We ran PBEsol on KLiTl₂O₂ in Cm and found that its transverse elastic wave velocity in the polycrystal is 1.352 km s⁻¹ and its Debye temperature from elastic constants is 162.4 K. When Rb₂NaP in P6₃/mmc is calculated with DD-RSH-CAM, the calculated Eg is 1.16 eV. We ran r2SCAN on Au₇Co in Fm-3m (remark: not the ground state) and found that its average DOS within approximately ±0.2 eV of the Fermi level is 0.309 states/eV per atom, its spin polarisation in the vicinity of the Fermi level is -4.93 % and its largest atomic spin magnetic moment is 2.112 Bohr magnetons. We ran SevenNet-l3i5 (machine-learned potential) on LaTiPd₂Zn in I-4m2 (remark: without LO-TO splitting) and found that its ω_max(Γ) is 192 cm^-1. When NiAgIn in F-43m is calculated with r2SCAN, the density ρ is 8.518 g cm⁻³, the average nearest-neighbor distance is 2.612 Å, the unit cell dimension a is 6.031 Å and the ⟨dNN⟩ (Ag site, 4-fold coordination) is 2.612 Å. We ran optB88-vdW on SO₂Cl₂ (sulfuryl chloride) in Fdd2 (under an applied pressure of 2 GPa) and found that its calculated direct gap Eg,dir is 3.509 eV. When MgTiAu2Si2 in P-6m2 is calculated with PBEsol, the softest optical mode frequency at q = 0 (negative if unstable) is 80.17 cm^-1. When Ta2VRh in P4/mmm is calculated with PET-OMat-S (machine-learned potential), the elastic tensor component C44 is 79.87 GPa, the νH is 0.346, the longitudinal sound velocity vl (polycrystalline) is 4.781 km s⁻¹, the transverse elastic wave velocity in the polycrystal is 2.320 km s⁻¹ and the Debye temperature from elastic constants is 308.5 K. When GaAl₆BN₈ in P-4m2 is calculated with TM (remark: doubtful), the hole effective mass mh* harmonically averaged over directions is 0.642 m_0. We ran HSE06 on Sc₂RhNi in P4/mmm and found that its Debye temperature from elastic constants is 378.6 K. When ZrAuAl₂ in P4/mmm is calculated with HSE06, the average DOS within approximately ±0.2 eV of the Fermi level is 0.326 states/eV per atom, the Fermi velocity averaged over the Fermi surface is 7.129 10⁵ m/s, the Voigt–Reuss–Hill shear modulus is 68.13 GPa, the isotropic Young's modulus in the Voigt–Reuss–Hill (VRH) scheme is 173.0 GPa, the elastic tensor component C11 is 203.5 GPa and the elastic tensor component C12 is 94.45 GPa. We ran PBEsol on Sc₂HfZnN in P4/mmm and found that its elastic tensor component C33 is 325.3 GPa, its elastic tensor component C44 is 89.99 GPa, its orientationally averaged unscreened plasma frequency is 3.253 eV, its intraband plasma energy for polarisation parallel to the basal plane is 2.903 eV, its unscreened plasma frequency along c is 3.859 eV and its mean ρ0 × λ over crystal directions is 19.95 10⁻¹⁶ Ω m². We ran r2SCAN+rVV10 on Ba₂ZrTiO₆ in Fm-3m and found that its ΔHf is -3.62 eV atom⁻¹. When Mg₂STe in P3m1 (uniaxial strain ∥ [0001]: -3%) is calculated with r2SCAN, the E(ε) − E(0) is 4.201 meV atom⁻¹ and the σ (uniaxial, tension positive) is -1.537 GPa. When Hf₂InN in P6₃/mmc is calculated with r2SCAN, the average DOS within approximately ±0.2 eV of the Fermi level is 0.343 states/eV per atom. When AgHg₂BSe₃S in Pmn2₁ is calculated with PBEsol, the ΔHf is -0.17 eV atom⁻¹.